First-principles data

PBEsol gives Sn_Ge in orthorhombic Ti2MoGe2Si4 (C222, no. 21) (1 out of 8) a substitution energy of 1.09 eV.
PBEsol gives the (1 0 0) orthorhombic Nb3WMo2 surface (Cmmm, no. 65) (6.8 Å thick film) (remark: doubtful: the cells may differ in a second way, such as a distortion that only some of them made, so their differences needn't come from the stated change) a work function of 4.70 eV.
r2SCAN predicts that orthorhombic K3HWOS4 (Pmn21, no. 31) has a unit-cell edge length a of 9.616 Å, a lattice constant b of 6.410 Å and a c-axis lattice parameter of 8.140 Å.
HSE06 gives a neutral In interstitial in Na3AuIn2 (Fd-3m) (24-atom cell) a D(E) averaged from about 0.4 eV below to about 0.4 eV above EF of 0.278 states/eV per atom.
PBEsol gives the (110) surface of Fe5Ir4 (I4/mmm) (11.0 Å film) a work function of 5.04 eV.
HSE03 gives a (110) surface slab of Au2AgZn (t ≈ 10 Å, outermost Ag atoms replaced with In) a work function of 4.53 eV.
r2SCAN predicts that the (1 0 1) tetragonal Ta2VMo3 surface (P4/mmm, no. 123) (11.9 Å thick film) has a work function of 3.74 eV.
r2SCAN+D3(BJ) predicts that the (0 1 0) orthorhombic ordered Cd0.2Zn0.8Se0.8Te0.2 surface (Imm2, no. 44) (6.2 Å thick film) (remark: doubtful: it includes the strain energy of another functional's geometry) has a surface formation energy of 0.53 J/m^2.